DFT results

Calculations on Y5HfP6 [C2/m] with MACE-MPA-0 (machine-learned potential) yield a mean atomic volume of 21.8 Å^3/atom.